DFT results

When the transfer of one chlorine atom from adsorbed MoOCl3 to the Mo/N-terminated β-Mo2N(001) surface to leave adsorbed MoOCl2 is calculated with harmonic transition-state theory on RPBE//rev-vdW-DF2 (remark: it probably has a faster way to split), the log10 of the forward rate constant in s⁻¹ (200 °C) is 9.0, the log10 of the forward rate constant in s⁻¹ (300 °C) is 9.7, the log10 of the forward rate constant in s⁻¹ (400 °C) is 10.2, the log10 of the backward rate constant in s⁻¹ (300 °C, per site at unit coverages) is 10.5 and the log10 of the reaction probability per collision from the gas (300 °C) is 0.0.
When SiC_ad → C_ad + Si_ad on Al/Co-terminated CoAl(110) is calculated with harmonic transition-state theory on RPBE//rev-vdW-DF2, the log10 of the forward rate constant in s⁻¹ (200 °C) is 8.6, the log10 of the forward rate constant in s⁻¹ (300 °C) is 9.3, the log10 of the forward rate constant in s⁻¹ (400 °C) is 9.9 and the log10 of the backward rate constant in s⁻¹ (300 °C, per site at unit coverages) is 5.2.
We ran harmonic transition-state theory on RPBE//rev-vdW-DF2 on CH3* + O* -> CH2* + OH* on Cu (111) and found that its log10 of the forward rate constant in s⁻¹ (200 °C, per site at unit coverages) is 1.8, its log10 of the forward rate constant in s⁻¹ (300 °C, per site at unit coverages) is 3.7, its log10 of the forward rate constant in s⁻¹ (400 °C, per site at unit coverages) is 5.1 and its log10 of the backward rate constant in s⁻¹ (300 °C, per site at unit coverages) is 5.7.
We ran harmonic transition-state theory on rev-vdW-DF2 on CHOH* dissociation to CH* and OH* on the Si termination of ZrSi2(021) (c < a < b setting) (remark: this method missed its lab check on barriers) and found that its log10 of the forward rate constant in s⁻¹ (200 °C) is 5.0, its log10 of the forward rate constant in s⁻¹ (300 °C) is 6.4, its log10 of the forward rate constant in s⁻¹ (400 °C) is 7.5 and its log10 of the backward rate constant in s⁻¹ (300 °C, per site at unit coverages) is -12.0.
We ran harmonic transition-state theory on optB88-vdW//rev-vdW-DF2 on the dissociation of adsorbed HCN into adsorbed CN and adsorbed H on the Si-terminated (021) surface of C49-TiSi2 (indexed with a < c < b) (remark: the same calculation in rev-vdW-DF2 missed its lab check on barriers) and found that its log10 of the forward rate constant in s⁻¹ (200 °C) is 3.0, its log10 of the forward rate constant in s⁻¹ (300 °C) is 4.8, its log10 of the forward rate constant in s⁻¹ (400 °C) is 6.1, its log10 of the backward rate constant in s⁻¹ (300 °C, per site at unit coverages) is 7.7 and its log10 of the reaction probability per collision from the gas (300 °C) is 0.0.
When the reaction AlH(EtCp)* → Al(EtCp)* + H* on Al-terminated RuAl(100) is calculated with harmonic transition-state theory on RPBE//rev-vdW-DF2, the log10 of the forward rate constant in s⁻¹ (200 °C) is 8.5, the log10 of the forward rate constant in s⁻¹ (300 °C) is 9.4, the log10 of the forward rate constant in s⁻¹ (400 °C) is 10.1 and the log10 of the backward rate constant in s⁻¹ (300 °C, per site at unit coverages) is 13.1.
When the elementary step CHOH(ad) → CH(ad) + OH(ad) on ε-TaN(10-11) terminated by N atoms is calculated with harmonic transition-state theory on optB88-vdW//rev-vdW-DF2 (remark: the same calculation in rev-vdW-DF2 missed its lab check on barriers), the log10 of the forward rate constant in s⁻¹ (200 °C) is 13.0, the log10 of the forward rate constant in s⁻¹ (300 °C) is 13.1, the log10 of the forward rate constant in s⁻¹ (400 °C) is 13.1 and the log10 of the backward rate constant in s⁻¹ (300 °C, per site at unit coverages) is -8.0.
We ran harmonic transition-state theory on RPBE//rev-vdW-DF2 on the surface reaction between N(CH3)2* and HCOOH* giving HN(CH3)2* and HCOO* on molybdenum (111) and found that its log10 of the forward rate constant in s⁻¹ (200 °C, per site at unit coverages) is 10.8, its log10 of the forward rate constant in s⁻¹ (300 °C, per site at unit coverages) is 11.1, its log10 of the forward rate constant in s⁻¹ (400 °C, per site at unit coverages) is 11.2 and its log10 of the backward rate constant in s⁻¹ (300 °C, per site at unit coverages) is 4.1.
When the reaction hfac* → CHC(CF3)O* + CF3CO* on Rh(211) (hfac: hexafluoroacetylacetonate) is calculated with harmonic transition-state theory on RPBE//rev-vdW-DF2, the log10 of the forward rate constant in s⁻¹ (200 °C) is 9.9, the log10 of the forward rate constant in s⁻¹ (300 °C) is 10.6, the log10 of the forward rate constant in s⁻¹ (400 °C) is 11.1 and the log10 of the backward rate constant in s⁻¹ (300 °C, per site at unit coverages) is 6.2.
When the surface reaction SiF2N(CH3)2_ads → N(CH3)2_ads + SiF2_ads on tetragonal WSi2(112), Si termination is calculated with harmonic transition-state theory on RPBE//rev-vdW-DF2, the log10 of the forward rate constant in s⁻¹ (200 °C) is 7.7, the log10 of the forward rate constant in s⁻¹ (300 °C) is 8.6, the log10 of the forward rate constant in s⁻¹ (400 °C) is 9.3 and the log10 of the backward rate constant in s⁻¹ (300 °C, per site at unit coverages) is 7.5.
When bond scission in CH3C* yielding CH2C* + H* on hexagonal MoSi2(10-11) terminated by Si atoms is calculated with harmonic transition-state theory on rev-vdW-DF2 (remark: this method missed its lab check on barriers), the log10 of the forward rate constant in s⁻¹ (200 °C) is 9.4, the log10 of the forward rate constant in s⁻¹ (300 °C) is 9.9, the log10 of the forward rate constant in s⁻¹ (400 °C) is 10.3 and the log10 of the backward rate constant in s⁻¹ (300 °C, per site at unit coverages) is 8.2.
We ran harmonic transition-state theory on optB88-vdW//rev-vdW-DF2 on the reaction Ru(cymene)* + O* → Ru(cyclo[C(C(CH3)2)CHCHC(CH3)CHCH])* + OH* on Ru(10-11) (cymene: p-cymene) (remark: the same calculation in rev-vdW-DF2 missed its lab check on barriers; the barrier may be too low, as DFT didn't follow the whole path) and found that its log10 of the forward rate constant in s⁻¹ (200 °C, per site at unit coverages) is -1.1, its log10 of the forward rate constant in s⁻¹ (300 °C, per site at unit coverages) is 1.5, its log10 of the forward rate constant in s⁻¹ (400 °C, per site at unit coverages) is 3.3 and its log10 of the backward rate constant in s⁻¹ (300 °C, per site at unit coverages) is 2.0.
When the reaction CH3CCH* → CH2CCH* + H* on Ru/Si-terminated CsCl-type RuSi(110) is calculated with harmonic transition-state theory on rev-vdW-DF2 (remark: this method missed its lab check on barriers), the log10 of the forward rate constant in s⁻¹ (200 °C) is 6.1, the log10 of the forward rate constant in s⁻¹ (300 °C) is 7.2, the log10 of the forward rate constant in s⁻¹ (400 °C) is 7.9, the log10 of the backward rate constant in s⁻¹ (300 °C, per site at unit coverages) is 10.2 and the log10 of the reaction probability per collision from the gas (300 °C) is 0.0.
When the reaction CH3N(CH)CH3* → CH3N(CH)CH2* + H* on Ni-terminated δ-Ni2Si(100) (axes b < a < c) is calculated with harmonic transition-state theory on r²SCAN+rVV10//rev-vdW-DF2 (remark: the same calculation in rev-vdW-DF2 missed its lab check on barriers), the log10 of the forward rate constant in s⁻¹ (200 °C) is 6.7, the log10 of the forward rate constant in s⁻¹ (300 °C) is 7.6, the log10 of the forward rate constant in s⁻¹ (400 °C) is 8.3 and the log10 of the backward rate constant in s⁻¹ (300 °C, per site at unit coverages) is 8.2.
We ran harmonic transition-state theory on optB88-vdW//rev-vdW-DF2 on the surface reaction CH3C_ads → CH3_ads + C_ads at the Si-terminated (110) surface of Mo3Si (remark: the same calculation in rev-vdW-DF2 missed its lab check on barriers) and found that its log10 of the forward rate constant in s⁻¹ (200 °C) is -5.9, its log10 of the forward rate constant in s⁻¹ (300 °C) is -2.7, its log10 of the forward rate constant in s⁻¹ (400 °C) is -0.4 and its log10 of the backward rate constant in s⁻¹ (300 °C, per site at unit coverages) is 2.9.
We ran harmonic transition-state theory on r²SCAN+rVV10//rev-vdW-DF2 on SiHI(ads) → SiI(ads) + H(ads) on NiSi(010) (Ni/Si termination, b < a < c) (remark: the same calculation in rev-vdW-DF2 missed its lab check on barriers) and found that its log10 of the forward rate constant in s⁻¹ (200 °C) is 8.2, its log10 of the forward rate constant in s⁻¹ (300 °C) is 9.1, its log10 of the forward rate constant in s⁻¹ (400 °C) is 9.7 and its log10 of the backward rate constant in s⁻¹ (300 °C, per site at unit coverages) is 6.6.
We ran harmonic transition-state theory on RPBE//rev-vdW-DF2 on CH3NC(CH3)NCH2* + O* -> CH3NC(CH3)NCH* + OH* on Co (0001) and found that its log10 of the forward rate constant in s⁻¹ (200 °C, per site at unit coverages) is 3.5, its log10 of the forward rate constant in s⁻¹ (300 °C, per site at unit coverages) is 5.2, its log10 of the forward rate constant in s⁻¹ (400 °C, per site at unit coverages) is 6.4 and its log10 of the backward rate constant in s⁻¹ (300 °C, per site at unit coverages) is 5.7.
When the reaction NH2* + O* → NH* + OH* on Ir(111) is calculated with harmonic transition-state theory on r²SCAN+rVV10//rev-vdW-DF2 (remark: the same calculation in rev-vdW-DF2 missed its lab check on barriers), the log10 of the forward rate constant in s⁻¹ (200 °C, per site at unit coverages) is 2.2, the log10 of the forward rate constant in s⁻¹ (300 °C, per site at unit coverages) is 4.1, the log10 of the forward rate constant in s⁻¹ (400 °C, per site at unit coverages) is 5.4 and the log10 of the backward rate constant in s⁻¹ (300 °C, per site at unit coverages) is 3.9.
When C5H5* → cyclo[CCHCHCHCH]* + H* on Al/Rh-terminated RhAl(110) is calculated with harmonic transition-state theory on rev-vdW-DF2 (remark: this method missed its lab check on barriers), the log10 of the forward rate constant in s⁻¹ (200 °C) is 4.0, the log10 of the forward rate constant in s⁻¹ (300 °C) is 5.6, the log10 of the forward rate constant in s⁻¹ (400 °C) is 6.7 and the log10 of the backward rate constant in s⁻¹ (300 °C, per site at unit coverages) is 8.6.
We ran harmonic transition-state theory on RPBE//rev-vdW-DF2 on the reaction TiCp2* + H* → Ti(Cp)* + CpH* on N/Ti-terminated TiN(100) (remark: the saddle is only one stage's, and another may be higher; DFT didn't follow the whole path) and found that its log10 of the forward rate constant in s⁻¹ (200 °C, per site at unit coverages) is 1.2, its log10 of the forward rate constant in s⁻¹ (300 °C, per site at unit coverages) is 3.2, its log10 of the forward rate constant in s⁻¹ (400 °C, per site at unit coverages) is 4.6 and its log10 of the backward rate constant in s⁻¹ (300 °C, per site at unit coverages) is 3.4.
When the dissociation of adsorbed CNHC into adsorbed CNC and H on Ni(111) is calculated with harmonic transition-state theory on RPBE//rev-vdW-DF2, the log10 of the forward rate constant in s⁻¹ (200 °C) is 0.9, the log10 of the forward rate constant in s⁻¹ (300 °C) is 3.0, the log10 of the forward rate constant in s⁻¹ (400 °C) is 4.5 and the log10 of the backward rate constant in s⁻¹ (300 °C, per site at unit coverages) is 0.7.
We ran harmonic transition-state theory on RPBE//rev-vdW-DF2 on the surface reaction SiIN(C(CH3)(NCH3))(CH3)(ads) → SiN(C(CH3)(NCH3))(CH3)(ads) + I(ads) on IrSi(011) with Si termination (lattice parameters b < a < c) and found that its log10 of the forward rate constant in s⁻¹ (200 °C) is 7.9, its log10 of the forward rate constant in s⁻¹ (300 °C) is 8.8, its log10 of the forward rate constant in s⁻¹ (400 °C) is 9.5 and its log10 of the backward rate constant in s⁻¹ (300 °C, per site at unit coverages) is 4.6.
When the C6H6* → c-[CCHCHCHCHCH]* + H* step on the W(110) slab is calculated with harmonic transition-state theory on optB88-vdW//rev-vdW-DF2 (remark: the same calculation in rev-vdW-DF2 missed its lab check on barriers), the log10 of the forward rate constant in s⁻¹ (200 °C) is 5.5, the log10 of the forward rate constant in s⁻¹ (300 °C) is 6.9, the log10 of the forward rate constant in s⁻¹ (400 °C) is 7.9, the log10 of the backward rate constant in s⁻¹ (300 °C, per site at unit coverages) is 5.7 and the log10 of the reaction probability per collision from the gas (300 °C) is 0.0.
We ran harmonic transition-state theory on optB88-vdW//rev-vdW-DF2 on the reaction star-C4* → CCC* + C* on Si-terminated PtSi(011) (axes b < a < c) (star-C4: three bare carbon atoms around a fourth) (remark: the same calculation in rev-vdW-DF2 missed its lab check on barriers; the surface itself rearranges) and found that its log10 of the forward rate constant in s⁻¹ (200 °C) is 7.1, its log10 of the forward rate constant in s⁻¹ (300 °C) is 8.3, its log10 of the forward rate constant in s⁻¹ (400 °C) is 9.0 and its log10 of the backward rate constant in s⁻¹ (300 °C, per site at unit coverages) is 1.8.
We ran harmonic transition-state theory on rev-vdW-DF2 on AlBrI2(ads) → AlI2(ads) + Br(ads) on Al-terminated Al3Ta(110) (remark: this method missed its lab check on barriers) and found that its log10 of the forward rate constant in s⁻¹ (200 °C) is 8.4, its log10 of the forward rate constant in s⁻¹ (300 °C) is 9.1, its log10 of the forward rate constant in s⁻¹ (400 °C) is 9.6, its log10 of the backward rate constant in s⁻¹ (300 °C, per site at unit coverages) is 11.6 and its log10 of the reaction probability per collision from the gas (300 °C) is 0.0.
We ran harmonic transition-state theory on rev-vdW-DF2 on Ti(CH3)Cl3* -> Ti(CH2)Cl3* + H* on γ-TiAl(110) with Al termination (remark: this method missed its lab check on barriers) and found that its log10 of the forward rate constant in s⁻¹ (200 °C) is -0.4, its log10 of the forward rate constant in s⁻¹ (300 °C) is 2.0, its log10 of the forward rate constant in s⁻¹ (400 °C) is 3.6, its log10 of the backward rate constant in s⁻¹ (300 °C, per site at unit coverages) is 1.2 and its log10 of the reaction probability per collision from the gas (300 °C) is 0.0.
When the reaction Co(CO)* → Co* + CO* on Co/Si-terminated CoSi(100) precovered with 13.7 Si per nm² (slab cell with a surface area of 1.17 nm²) is calculated with harmonic transition-state theory on optB88-vdW//rev-vdW-DF2 (remark: the same calculation in rev-vdW-DF2 missed its lab check on clean surfaces' barriers; the barrier may be too high, as the path starts above the reactants' lowest state; the saddle has no imaginary mode on a rigid slab), the log10 of the forward rate constant in s⁻¹ (200 °C) is -4.4, the log10 of the forward rate constant in s⁻¹ (300 °C) is -1.5 and the log10 of the forward rate constant in s⁻¹ (400 °C) is 0.6.
When the reaction HiPr-amd* → iPr-amd* + H* on Al-terminated θ-CuAl2(001) (HiPr-amd: N,N'-diisopropylacetamidine, iPr-amd: N,N'-diisopropylacetamidinate) is calculated with harmonic transition-state theory on r²SCAN+rVV10//rev-vdW-DF2 (remark: the same calculation in rev-vdW-DF2 missed its lab check on barriers), the log10 of the forward rate constant in s⁻¹ (200 °C) is 2.8, the log10 of the forward rate constant in s⁻¹ (300 °C) is 4.8, the log10 of the forward rate constant in s⁻¹ (400 °C) is 6.1, the log10 of the backward rate constant in s⁻¹ (300 °C, per site at unit coverages) is 2.0 and the log10 of the reaction probability per collision from the gas (300 °C) is 0.0.
We ran harmonic transition-state theory on r²SCAN+rVV10//rev-vdW-DF2 on the conversion of ScCl3* + Al* to ScCl2* + AlCl* over Al3Sc(111) with a mixed Al–Sc termination (remark: the same calculation in rev-vdW-DF2 missed its lab check on barriers) and found that its log10 of the forward rate constant in s⁻¹ (200 °C, per site at unit coverages) is 2.7, its log10 of the forward rate constant in s⁻¹ (300 °C, per site at unit coverages) is 4.5, its log10 of the forward rate constant in s⁻¹ (400 °C, per site at unit coverages) is 5.7 and its log10 of the backward rate constant in s⁻¹ (300 °C, per site at unit coverages) is 9.9.
When SiBr2N(CH3)2(ads) → SiBrN(CH3)2(ads) + Br(ads) on Si-terminated TaSi2(10-12) is calculated with harmonic transition-state theory on optB88-vdW//rev-vdW-DF2 (remark: the same calculation in rev-vdW-DF2 missed its lab check on barriers), the log10 of the forward rate constant in s⁻¹ (200 °C) is 8.8, the log10 of the forward rate constant in s⁻¹ (300 °C) is 9.5, the log10 of the forward rate constant in s⁻¹ (400 °C) is 10.0 and the log10 of the backward rate constant in s⁻¹ (300 °C, per site at unit coverages) is 6.7.
When Si2H6(ads) → SiH3SiH2(ads) + H(ads) on Si-terminated NbSi2(10-12) is calculated with harmonic transition-state theory on RPBE//rev-vdW-DF2 (remark: it probably has a faster way to split), the log10 of the forward rate constant in s⁻¹ (200 °C) is 13.0, the log10 of the forward rate constant in s⁻¹ (300 °C) is 13.1, the log10 of the forward rate constant in s⁻¹ (400 °C) is 13.1, the log10 of the backward rate constant in s⁻¹ (300 °C, per site at unit coverages) is 7.1 and the log10 of the reaction probability per collision from the gas (300 °C) is -2.4.
We ran harmonic transition-state theory on optB88-vdW//rev-vdW-DF2 on Al(N(CH3)2)2Cl* → Al(N(CH3)2)Cl* + N(CH3)2* on the Al/Ir-terminated IrAl(110) surface (remark: the same calculation in rev-vdW-DF2 missed its lab check on barriers) and found that its log10 of the forward rate constant in s⁻¹ (200 °C) is 4.6, its log10 of the forward rate constant in s⁻¹ (300 °C) is 6.1, its log10 of the forward rate constant in s⁻¹ (400 °C) is 7.3, its log10 of the backward rate constant in s⁻¹ (300 °C, per site at unit coverages) is 7.4 and its log10 of the reaction probability per collision from the gas (300 °C) is 0.0.